Relaxed structures from a DFT study of an adlayer of tmeda on Al-terminated NiAl(100)

They can include metastable forms and reference structures, such as a clean host or a free molecule. Learned potentials proposed many of the starting structures, and made any amorphous part.

A slab (Al72C36H96N12Ni54), relaxed in rev-vdW-DF2 with the first 72 atoms held:
270
Lattice="12.2214 0 0 0 12.2214 0 0 0 30" pbc="T T F"
Al 2.037 0 6
Al 6.111 0 6
Al 10.184 0 6
Al 0 2.037 6
Al 4.074 2.037 6
Al 8.148 2.037 6
Al 2.037 4.074 6
Al 6.111 4.074 6
Al 10.184 4.074 6
Al 0 6.111 6
Al 4.074 6.111 6
Al 8.148 6.111 6
Al 2.037 8.148 6
Al 6.111 8.148 6
Al 10.184 8.148 6
Al 0 10.184 6
Al 4.074 10.184 6
Al 8.148 10.184 6
Ni 0 0 7.44
Ni 4.074 0 7.44
Ni 8.148 0 7.44
Ni 2.037 2.037 7.44
Ni 6.111 2.037 7.44
Ni 10.184 2.037 7.44
Ni 0 4.074 7.44
Ni 4.074 4.074 7.44
Ni 8.148 4.074 7.44
Ni 2.037 6.111 7.44
Ni 6.111 6.111 7.44
Ni 10.184 6.111 7.44
Ni 0 8.148 7.44
Ni 4.074 8.148 7.44
Ni 8.148 8.148 7.44
Ni 2.037 10.184 7.44
Ni 6.111 10.184 7.44
Ni 10.184 10.184 7.44
Al 2.037 0 8.881
Al 6.111 0 8.881
Al 10.184 0 8.881
Al 0 2.037 8.881
Al 4.074 2.037 8.881
Al 8.148 2.037 8.881
Al 2.037 4.074 8.881
Al 6.111 4.074 8.881
Al 10.184 4.074 8.881
Al 0 6.111 8.881
Al 4.074 6.111 8.881
Al 8.148 6.111 8.881
Al 2.037 8.148 8.881
Al 6.111 8.148 8.881
Al 10.184 8.148 8.881
Al 0 10.184 8.881
Al 4.074 10.184 8.881
Al 8.148 10.184 8.881
Ni 0 0 10.321
Ni 4.074 0 10.321
Ni 8.148 0 10.321
Ni 2.037 2.037 10.321
Ni 6.111 2.037 10.321
Ni 10.184 2.037 10.321
Ni 0 4.074 10.321
Ni 4.074 4.074 10.321
Ni 8.148 4.074 10.321
Ni 2.037 6.111 10.321
Ni 6.111 6.111 10.321
Ni 10.184 6.111 10.321
Ni 0 8.148 10.321
Ni 4.074 8.148 10.321
Ni 8.148 8.148 10.321
Ni 2.037 10.184 10.321
Ni 6.111 10.184 10.321
Ni 10.184 10.184 10.321
Al 2.044 8.146 11.745
Al 10.184 12.215 11.743
Al 2.05 0.007 11.795
Al 6.093 0.02 11.783
Al 0.016 2.033 11.774
Al 4.054 2.025 11.817
Al 8.097 2.076 11.796
Al 2.051 4.047 11.787
Al 6.104 4.073 11.814
Al 10.165 4.095 11.771
Al 4.116 6.073 11.795
Al 8.157 6.13 11.808
Al 12.202 6.114 11.775
Al 6.136 8.125 11.782
Al 10.183 8.139 11.793
Al 0.004 10.181 11.77
Al 4.07 10.206 11.774
Al 8.156 10.174 11.778
Ni 10.148 2.017 13.146
Ni 2.065 6.119 13.147
Ni 6.107 10.174 13.134
Ni 8.173 0.038 13.201
Ni 12.206 0.006 13.195
Ni 12.211 4.067 13.165
Ni 0.056 8.142 13.219
Ni 4.076 8.134 13.166
Ni 2.059 10.144 13.206
Ni 10.185 10.216 13.223
Ni 8.179 4.177 13.338
Ni 4.061 0.002 13.388
Ni 2.022 2.013 13.392
Ni 6.001 1.987 13.374
Ni 4.022 3.998 13.367
Ni 10.175 6.108 13.379
Ni 6.187 6.156 13.379
Ni 8.161 8.149 13.361
Al 10.193 0.019 14.614
Al 12.151 2.029 14.643
Al 8.13 2.067 14.631
Al 10.24 3.988 14.592
Al 1.952 4.138 14.639
Al 6.11 4.068 14.563
Al 0.062 6.109 14.626
Al 4.061 6.125 14.636
Al 2.074 8.12 14.647
Al 10.274 8.213 14.591
Al 0.016 10.187 14.629
Al 8.141 10.23 14.636
Al 1.965 12.121 14.63
Al 6.174 12.127 14.606
Al 6.058 8.233 14.651
Al 4.083 10.137 14.665
Al 4 1.99 14.835
Al 8.189 6.172 14.823
H 10.454 6.308 16.923
H 5.627 0.713 16.972
N 3.929 1.978 17.045
H 3.919 4.095 17.043
N 8.339 6.225 17.026
H 8.931 8.261 17.003
H 1.927 2.692 17.095
H 9.786 4.666 17.101
H 6.315 5.672 17.147
H 2.092 0.916 17.206
H 5.532 3.338 17.226
H 7.478 4.34 17.326
H 7.201 7.989 17.348
H 9.372 0.843 17.38
C 9.679 5.714 17.428
C 2.523 1.877 17.531
C 4.474 3.273 17.518
C 8.218 7.614 17.536
H 4.135 12.152 17.502
C 4.734 0.848 17.617
C 7.263 5.377 17.633
H 11.161 9.152 17.694
H 0.373 8.094 17.82
H 5.081 9.173 18.09
H 8.463 11.716 18.096
C 9.028 0.413 18.335
H 11.437 1.51 18.285
H 0.288 5.34 18.285
H 0.113 11.077 18.349
C 11.745 8.534 18.396
H 9.785 5.774 18.52
H 1.661 10.176 18.532
H 2.501 1.968 18.625
H 4.373 3.346 18.611
H 2.558 5.932 18.561
H 8.441 7.643 18.615
H 8.319 1.143 18.787
H 11.113 7.711 18.761
H 8.801 3.455 18.852
H 3.957 8.028 18.852
C 5.291 1.014 19.035
H 6.03 1.831 19.033
C 7.044 5.497 19.145
C 4.621 8.884 19.05
C 0.721 10.488 19.051
H 5.873 0.084 19.24
N 10.171 0.092 19.162
H 11.814 3.966 19.177
H 7.115 9.756 19.169
C 11.123 1.18 19.292
C 0.252 4.842 19.269
H 6.158 4.851 19.378
H 6.734 6.527 19.391
H 3.991 9.734 19.387
N 12.174 9.349 19.518
H 2.998 12.017 19.473
N 1.593 4.407 19.62
C 2.575 5.469 19.562
H 3.585 5.057 19.732
H 12.016 0.825 19.831
H 10.733 2.057 19.845
C 8.502 3.716 19.877
H 0.989 11.133 19.9
N 8.181 5.127 19.983
H 12.019 5.545 20.001
N 5.659 8.497 19.995
N 4.333 1.295 20.104
H 9.289 10.694 20.097
H 7.639 3.066 20.151
H 1.722 8.353 20.164
C 6.693 9.504 20.155
H 2.408 6.27 20.313
C 3.466 0.166 20.393
C 9.844 11.603 20.39
H 9.334 3.462 20.549
C 0.679 8.56 20.5
H 0.194 7.576 20.584
H 6.342 10.454 20.616
H 2.587 2.914 20.674
H 0.824 2.887 20.813
C 1.698 3.56 20.801
H 7.505 9.109 20.79
H 10.773 11.23 20.847
H 4.018 11.545 20.864
H 8.084 0.524 20.953
H 4.39 7.194 21.017
H 2.665 0.479 21.084
H 5.594 2.644 21.115
H 10.425 8.443 21.21
C 5.012 1.731 21.315
C 5.173 7.936 21.252
C 8.982 0.106 21.439
C 7.985 5.523 21.364
H 7.905 6.618 21.433
H 5.702 0.957 21.722
H 6.011 7.391 21.71
H 7.067 5.076 21.82
H 3.837 9.554 21.813
H 11.451 3.873 21.943
C 0.763 9.177 21.889
H 1.359 10.11 21.866
H 8.85 5.203 21.963
H 4.268 1.962 22.094
N 9.642 1.202 22.156
C 1.874 4.24 22.166
H 2.804 4.834 22.151
H 8.615 11.558 22.168
C 10.648 8.517 22.284
C 4.617 8.93 22.281
H 11.495 0.202 22.351
H 7.86 2.296 22.396
H 1.34 8.456 22.511
N 11.694 9.502 22.507
N 0.801 5.134 22.59
H 5.434 9.619 22.609
H 10.902 7.501 22.664
C 11.781 4.42 22.837
H 9.734 8.852 22.8
H 2.038 3.429 22.925
C 10.755 0.729 22.967
C 8.685 1.898 23.002
H 10.993 5.139 23.111
N 4.013 8.274 23.441
H 11.245 1.583 23.455
H 9.178 2.739 23.515
H 5.187 6.511 23.478
H 2.101 6.471 23.568
H 11.882 3.689 23.674
H 10.413 0.027 23.761
H 8.249 1.229 23.783
C 1.21 5.862 23.784
C 11.875 9.78 23.919
H 2.831 9.959 23.861
H 0.401 6.534 24.106
C 4.926 7.363 24.121
H 0.368 10.609 24.051
H 5.87 7.865 24.439
C 3.519 9.275 24.376
H 10.918 10.079 24.37
H 0.046 8.905 24.488
H 1.44 5.175 24.633
H 4.343 9.882 24.818
H 4.435 6.966 25.02
H 2.973 8.786 25.197
